First-principles data

We ran DD-PBE0 on a-In-Ga-Zn-O (In:Ga:Zn = 10:1:1) containing an F_i defect (fluoride site in the -1 state, F–cation distances 1.98 Å (Zn), 2.22 Å (In), 2.54 Å (In), E_F at the CB edge, vs. ½F2) (remark: a learned potential made the glass; not checked against measurements; one site in one model) and found that its formation energy of the defect in the -1 charge state is -3.29 eV. We ran DFT-r2SCAN on a single O2 molecule in an interstitial position in amorphous InGaZnO4 cooled from the melt at 270 K/ps (charge state 0, triplet O2, neither O atom bonded to a metal) (remark: a learned potential made the glass) and found that its interatomic distance in the O–O bond is 1.219 Å, its highest defect-mode frequency in the harmonic, fixed-host approximation is 1476 cm^-1 and its ⟨q_Bader⟩ of those O atoms is -0.07 e. We ran ωB97M-V/SMD//B3LYP-D4 on the aqueous cleavage of the Si-O bond of Si(OSi(OH)3)2(OH)-OSi(OH)3 (a cluster model of SiO2) by acid hydrolysis with H3O⁺ (3 further explicit waters, etchant at 1 mol/L, associative path) (remark: this method missed its lab check; probably too high, as the hydronium must stay beside the bond) and found that its ΔE_el(separated reactants → reactant complex) is -51.4 kJ mol⁻¹, its electronic energy of TS1 (Si–O bond formation) relative to the isolated reactants is 4.0 kJ mol⁻¹, its ΔE_elec of the first intermediate (adduct) vs. separated reactants is -2.9 kJ mol⁻¹, its E_el(TS2, H transfer) − E_el(separated reactants) is 11.6 kJ mol⁻¹, its ΔE_el(separated reactants → adduct IM2) is 4.8 kJ mol⁻¹ and its third-transition-state electronic energy ΔE measured from the isolated reactants (Si–O bond scission accompanied by H transfer) is 13.1 kJ mol⁻¹. We ran binary-encounter-Bethe (BEB) theory on Hartree-Fock orbitals with an ωB97M-V threshold on gaseous Hguan (name: N,N'-diisopropyl-N'',N''-dimethylguanidine) (remark: not checked against measurements) and found that its rate coefficient for ionization by electron impact (Maxwell–Boltzmann distribution, k_BT_e = 2 eV) is 6.7e-16 m³/s, its rate coefficient for ionization by electron impact (Maxwell–Boltzmann distribution, k_BT_e = 3 eV) is 5e-15 m³/s, its rate coefficient for ionization by electron impact (Maxwell–Boltzmann distribution, k_BT_e = 5 eV) is 3.3e-14 m³/s and its rate coefficient for ionization by electron impact (Maxwell–Boltzmann distribution, k_BT_e = 10 eV) is 1.8e-13 m³/s.